Calculated properties

r2SCAN run on MgAsS3 (space group C2/m) finished: net spin moment = 0.00 μ_B/atom
r2SCAN+rVV10 run on tetragonal ReGaSi (space group P4/nmm) finished: net spin moment = 0.00 μ_B/atom
r2SCAN run on CsIClF (space group P4mm) finished: net spin moment = 0.00 μ_B/atom
r2SCAN run on rhombohedral TlGeBr3 (space group R3c) finished: net spin moment = 0.00 μ_B/atom
r2SCAN run on rhombohedral Cs4Na3Ac7O14 (space group R3m) finished: net spin moment = 0.00 μ_B/atom
r2SCAN+rVV10 run on trigonal Cs2In2Sb2O7 (space group P-3m1) finished: net spin moment = 0.00 μ_B/atom
HSE06 run on trigonal Na2Si(O2)3 (space group P321) finished: net spin moment = 0.00 μ_B/atom
PBEsol run on parkerite-type Rh3Bi2Se2 finished: net spin moment = 0.00 μ_B/atom
r2SCAN run on trigonal MgAl3B2 (space group P3m1) finished: net spin moment = 0.00 μ_B/atom
HSE06 run on orthorhombic LiAu3O2 (space group Ibam) finished: net spin moment = 0.00 μ_B/atom
r2SCAN run on Cs2LiGaF6 (space group P4/nmm) finished: net spin moment = 0.00 μ_B/atom
r2SCAN run on tetragonal BiTh2O2 (space group I4/mmm) finished: net spin moment = 0.20 μ_B/atom
r2SCAN run on rhombohedral GaBH4 (space group R3m) finished: net spin moment = 0.00 μ_B/atom
r2SCAN run on trigonal Ag2WO4 (space group P31m) finished: net spin moment = 0.00 μ_B/atom
r2SCAN+rVV10 run on orthorhombic CsBrF4 (space group Immm) finished: net spin moment = 0.00 μ_B/atom
r2SCAN+rVV10 run on monoclinic CsGaSbBr7 (space group P21/m) finished: net spin moment = 0.00 μ_B/atom